Simulation summary

At the HSE06 on r2SCAN geometries level, an O atom (bonded to 2 Ga and 1 Zn at 1.84 to 2.01 Å) in low-density a-InGaZnO₄ (ρ = 5.24 g/cm³) (defect-free, quenched sample 8) (remark: such values missed their lab check; a learned potential made the glass) shows a quadrupole coupling C_Q of ¹⁷O of -5.20 MHz. According to r2SCAN+rVV10, polar orthorhombic (Pca21) HfO2 ((111) film at 0% biaxial strain, uniform polarization reversal with the polar and spacer layers swapping roles) has a mean travel of the anions relative to the cations of 0.572 Å and an effective charge of an anion over its travel of -1.95 e. According to rev-vdW-DF2, cyclo-CH₂CH₂CH₂CH₂CH adsorbed on Rh(211) has a net Bader charge on the adsorbate of -0.04 e, a work function change on adsorption (one adsorbate per 1.07 nm²) of -0.83 eV and a highest harmonic wavenumber of the adsorbate of 3002 cm-1. At the r2SCAN+rVV10 level, a single Co adatom on one layer of pseudomorphic Cu on Ru(0001) (remark: the added element's arrangement is assumed) shows a distance to the nearest Cu atom (at the easiest hop's saddle) of 2.30 Å, a height above the clean surface's outermost atom (at the easiest hop's saddle) of 1.67 Å, a Bader charge (at the easiest hop's saddle) of 0.13 e and a magnitude of its Hirshfeld spin moment (at the easiest hop's saddle) of 2.16 μB. At the LAK on r2SCAN geometries level, an O atom (neighbours Ga at 1.84 Å (which has 5 O), Zn at 1.89 Å (4 O), Zn at 1.90 Å (3 O); 2.58 Å from the defect) at an O vacancy holding two H (charge +1; as two H on metals; the missing O was bonded to 2 Ga and 2 Zn; nearest metals Ga at 2.0 Å, Zn at 2.0 Å, Zn at 2.3 Å, Ga at 2.4 Å and Ga at 3.3 Å) in amorphous GaZnO_x (Ga/Zn = 5/1) (remark: a learned potential made the glass; this form is never the stable one in HSE06) shows an isotropic ¹⁷O hyperfine coupling of -28.8 MHz, a principal ¹⁷O hyperfine value (smallest in size) of -13.2 MHz, a principal ¹⁷O hyperfine value (middle in size) of -13.9 MHz and a principal ¹⁷O hyperfine value (largest in size) of -59.2 MHz. According to HISS, interstitial O in amorphous In-Ga oxide (In:Ga = 1:2) (at a site where it rests at charge 0 as a peroxide ion, with O bonded to Ga at 1.95 Å, In at 2.25 Å, and O bonded to Ga at 1.97 Å, In at 2.30 Å) (remark: a learned potential made the glass; not checked against measurements, and a related check on crystals missed; a single hole may be bound too weakly; one site in one model; includes a lasting rearrangement of the glass; a lower form of another sort isn't counted) has a transition level below conduction band (0/-1) of 1.07 eV, a transition level below conduction band (-1/-2) of 2.14 eV, a transition level above valence band (0/-1) of 2.66 eV and a transition level above valence band (-1/-2) of 1.58 eV. At the r2SCAN+rVV10 level, the reaction [C6H4N3]* + HfCp(NMe2)3 → NMe2* + [C6H4N3]Hf(C5H5)(NMe2)2 (HfCp(NMe2)3 = (cyclopentadienyl)tris(dimethylamido)hafnium) at a full inhibitor layer of benzotriazole (bound by benzotriazole + OH* → C6H4N3* + H2O; 2.1 per nm²) on amorphous SiO2 with 4.1 OH per nm² (1.45 nm² cell) (remark: not checked against measurements; one patch of a glass that a learned potential made; the slab has a lower form) shows a reaction energy (from the separated reactants to the adsorbed products) of -1.43 eV. According to ωB97M-V//ωB97X-D3(BJ), the gas-phase dissociation WF5(OSiMe3)⁻ → WF4(OSiMe3) + F⁻ (remark: not checked against measurements) has a dissociation energy at 0 K of 4.16 eV.